Calculated properties

1. Sr2SnI6 (strontium tin iodide) (No. 166), neutral Sn_i center, 36-atom simulation cell, with respect to the elemental phases: LDA (remark: doubtful: it includes the strain energy of another functional's geometry) energy of formation 2.46 eV
2. HfWRuC (hafnium tungsten ruthenium carbide) (No. 187), neutral V_C center, 32-atom simulation cell, with respect to the elemental phases: MACE-MPA-0 (machine-learned potential) energy of formation 1.65 eV
3. Ca9Sn3O2 (calcium tin oxide) (No. 164), neutral V_Ca center (14-fold site), 28-atom simulation cell, with respect to the elemental phases: HSE06 (remark: doubtful: it includes the strain energy of another functional's geometry) energy of formation 1.82 eV
4. Co-Ni compound Co3Ni5 (No. 25), neutral V_Co center (site 1 of 3), Co-rich limit, 32-atom supercell: PBEsol energy of formation 1.83 eV
5. Al2In2NP3 (No. 156), neutral V_In center (next to 3 N and 1 P), 32-atom simulation cell, with respect to the elemental phases: rMS-RPBEl (remark: doubtful: it includes the strain energy of another functional's geometry) energy of formation 3.86 eV
6. CdHgZnTe3 (P3m1), neutral Te vacancy (site 6 of 6), 36-atom cell, from the pure elements: vdW-DF-cx (remark: doubtful: it includes the strain energy of another functional's geometry) energy of formation 2.19 eV
7. ordered MgIn1.5Ga0.5O4 (No. 166), neutral V_Ga center, 56-atom simulation cell, with respect to the elemental phases: PBEsol energy of formation 8.91 eV
8. SnGe6Se3Te4 (No. 8), neutral H_i center, 56-atom simulation cell, with respect to the elemental phases: LDA (remark: doubtful: it includes the strain energy of another functional's geometry) energy of formation 0.85 eV
9. CsGeO6I (No. 149), neutral V_O center, 27-atom simulation cell, with respect to the elemental phases: PBEsol energy of formation 1.42 eV
10. Mg-Co-Zn compound MgCoZn11 (No. 2), neutral V_Zn center (next to 2 Co and 8 Zn), 26-atom simulation cell, with respect to the elemental phases: HSE06 (remark: doubtful: it includes the strain energy of another functional's geometry) energy of formation 0.56 eV
11. Fe3Co4Si (iron cobalt silicide) (No. 139), neutral V_Co center, 32-atom simulation cell, with respect to the elemental phases: MACE-MPA-0 (machine-learned potential) energy of formation 1.57 eV
12. LiAg3Br4 (I-42m), neutral Ag vacancy (site 2 of 2), 32-atom cell, from the pure elements: r2SCAN energy of formation 1.15 eV